Computed values

Q: What does DFT (PBEsol) give for AuNi2InSn4 in P-3m1 (+1% biaxial strain in the (11-20) plane)?
A: The density of states within about 0.2 eV of the Fermi level is 0.421 states/eV per atom, the energy relative to the unstrained cell is 1.699 meV/atom and the mean in-plane stress, positive in tension is 1.338 GPa.